{"compound": "GaP0.622Sb0.378", "space_group": "F-43m", "system": "random substitutional alloy", "method": "r2SCAN+rVV10", "mean separation between nearest-neighbor gallium and antimony atoms [Å]": 2.59, "mean separation between nearest-neighbor gallium and phosphorus atoms [Å]": 2.39}
{"compound": "Ag2SnTe2S", "space_group": "Cmc2_1", "system": "(110) surface, SnTeS-terminated, with Ag beneath", "method": "r2SCAN+rVV10", "specific surface energy [J/m^2]": 0.39}
{"compound": "LaCr4Al8", "space_group": "I4/mmm", "system": "(100) surface, ending in Al over Al and 4 Cr and, on the other side, ending in LaAl4 over Al", "method": "DFT (r2SCAN)", "mean specific surface energy [J/m^2]": 1.41, "average isotropic surface stress (positive = tensile) [N/m]": 1.0}
{"compound": "chalcopyrite-type LiPN2", "system": "(101) surface, terminated by half a plane of N, with Li beneath, from the bulk band edges", "method": "hybrid DFT (HSE06)", "electron affinity [eV]": 1.01}
{"compound": "UV2Al20", "space_group": "Fd-3m", "system": "(100) surface, terminated by U (out of UAl4), with 4 Al beneath and, on the other side, terminated by 2 Al, with 4 Al (out of UAl4) and 2 Al beneath", "method": "DFT (r2SCAN)", "mean specific surface energy [J/m^2]": 1.35, "average isotropic surface stress (positive = tensile) [N/m]": 2.3}
{"compound": "zinc-blende SiGe", "system": "vacancy-O pair (V_{Ge}–O_{i}), atomically ordered alloy", "method": "hybrid DFT (HSE06)", "remark": "v_Ge–O_i can rearrange into a lower defect; v_Ge(0) can rearrange into a lower defect", "association energy ((V_{Ge}–O_{i})[0] from V_{Ge}[0] + O_{i}[0], energy cost of separating the pair) [eV]": 2.57}
{"compound": "cubic Laves phase LaAl2", "space_group": "Fd-3m", "system": "dilute Cu impurity", "method": "DFT (r2SCAN)", "remark": "it replaces Al; with a chemical potential of -0.69 eV for the replaced atom", "solution enthalpy referenced to the pure solute element [eV]": -0.14}
{"compound": "Mg2AuAl", "space_group": "P63/mmc", "system": "(10-10) surface, ending in half a plane of Al over Mg2Au", "method": "DFT (r2SCAN)", "specific surface energy [J/m^2]": 1.09}
{"compound": "half-Heusler TbNiSb", "space_group": "F-43m", "system": "(110) surface, TbNiSb-terminated, with TbNiSb beneath, from the bulk band edges", "method": "hybrid DFT (HSE06)", "remark": "4f levels left out", "electron affinity [eV]": 3.25}
{"compound": "Ag2GaAlSe4", "space_group": "I-4", "system": "N substituting for Se (N_{Se})", "method": "r2SCAN+rVV10 with HSE06 band edges", "remark": "further charges may be stable", "number of unpaired spins in charge state 0": 1, "number of unpaired spins in charge state -1": 0.00}
{"compound": "Ni4N", "space_group": "Pm-3m", "system": "(111) surface, terminated by half a plane of N, with 4 Ni beneath", "method": "DFT (r2SCAN)", "specific surface energy [J/m^2]": 1.86}
{"compound": "MgZn7Se8", "space_group": "F-43m", "system": "Zn antisite on the Se site (Zn_{Se}), crystallographic site 16e, x/a = 0.63, y/b = 0.63, z/c = 0.63", "method": "hybrid DFT (HSE06)", "(+2/+1) double donor level above the valence band [eV]": 1.52, "(+2/+1) double donor level below the conduction band [eV]": 0.97, "(+1/0) donor level above the valence band [eV]": 1.75, "(+1/0) donor level below the conduction band [eV]": 0.74, "(0/-1) acceptor level above the valence band [eV]": 2.37, "(0/-1) acceptor level below the conduction band [eV]": 0.12}